Calculated properties

* PrVOSe$_{2}$ in C2/m, no. 12, (001)-plane biaxial strain: -1.5%: r2SCAN meta-GGA theoretical band gap 0.0 eV
* Zn$_{3}$S$_{2}$Se in P6$_{3}$mc, no. 186: GW (G0W0@r2SCAN) theoretical band gap 3.1 eV